PBE0-D3(BJ) gives the gas-phase reaction SiH2Cl2 + H2O → SiH2Cl(OH) + HCl a transition-state imaginary wavenumber (magnitude) of 262 cm-1, a d(O-H) of the breaking bond in the transition state of 1.078 angstrom, a d(Si-Cl) of the breaking bond in the transition state of 2.570 angstrom, a Cl-H distance of the forming bond at the TS of 1.718 angstrom and a Si-O distance of the forming bond at the TS of 1.778 angstrom. transition-state theory on rev-vdW-DF2//r²SCAN+rVV10 gives (1-ethyl-1,4-cyclohexadiene)(ethylbenzene)ruthenium adsorbed on a full inhibitor layer of ethanol (bound by EtOH → C2H5O* + ½ H2; 5.7 per nm²), less one molecule per cell, on Ru (0001), bare (supercell area 1.57 nm², p_gas = 10 Pa) (remark: not checked against measurements; the inhibitors move aside, over an unknown barrier; with estimated vibrations) a lg θ_eq for molecular adsorption at 250 °C, with no reactions considered of -10.7. r²SCAN+rVV10//rev-vdW-DF2 gives TiCl3* → TiCl2* + Cl* on Si-terminated TiSi(210) (b < c < a) (remark: the same calculation in rev-vdW-DF2 missed its lab check) an activation energy from the adsorbed reactant of 0.67 eV. optB88-vdW//rev-vdW-DF2 gives the reaction Mo(CH2CHCH2)Cp(CO)2* + O* → Mo(CH2CHCH2)(CO)2* + cyclo[CH(O)CHCHCHCH]* on Mo(110) (remark: this method puts whole depositions too far uphill) an energy change of the surface reaction, each species adsorbed on its own of 1.16 eV. unimolecular rate theory on r²SCAN-D4//PBE0-D3(BJ) predicts that gaseous BH2OC(CH3)(CHC(CH3)(O)) (at 10 Pa with 100 Pa N2 as the bath gas) (remark: the same calculation in ωB97M-V missed its lab check on main-group rates; faster routes may be missing) has a log10 of the upper limit to the total single-step unimolecular decomposition rate in s⁻¹ at 100 °C of -16.5, a log10 of the upper limit to the total single-step unimolecular decomposition rate in s⁻¹ at 200 °C of -9.5, a log10 of the upper limit to the total single-step unimolecular decomposition rate in s⁻¹ at 300 °C of -4.9, a log10 of the upper limit to the total single-step unimolecular decomposition rate in s⁻¹ at 400 °C of -1.7 and a temperature at which the upper bound on the total single-step unimolecular decomposition rate constant reaches 0.01 s⁻¹ of 390 °C. rev-vdW-DF2 predicts that an ordered monolayer of the carboxylic acid C12H24O2 (R-COOH → RCOO* + H*, R = undecyl, H* on a surface anion) on Al2O3(0001) (α phase, clean surface) (surface density 3.41 molecules per nm², 2 in each cell) (remark: this kind of calculation missed its lab check) has a monolayer height, measured from the uncoated surface's highest atom to the molecules' highest atom with H omitted of 11.5 angstrom. scalar-relativistic CCSD(T) gives an isolated neutral Ar–Rb atom pair (lowest-lying state found, measured from the free-atom dissociation limit) (remark: not checked against measurements) an E_int at R = 0.4 Å of 2423.5 eV, an E_int at R = 0.45 Å of 1747.9 eV, an E_int at R = 0.5 Å of 1270.9 eV, an E_int at R = 0.6 Å of 730.4 eV, an E_int at R = 0.7 Å of 460.8 eV and an E_int at R = 0.8 Å of 306.8 eV. HSE06 gives Y incorporated on the Zr sublattice in zircon (ZrSiO4) (ground-state configuration in each charge state) (remark: the supercell may bias an open shell's anisotropy; not checked against measurements) a lowest principal value of the elastic dipole tensor for q = +1, E_F = E_VBM (positive = expansive) of 12.5 eV, a middle of the three eigenvalues of the elastic dipole P, charge state q = +1, Fermi level pinned at the VBM, P > 0 for expansion of 13.6 eV and a largest eigenvalue of the defect force-dipole tensor at charge +1, with the Fermi level at the valence band edge (positive when the defect expands the lattice) of 18.5 eV.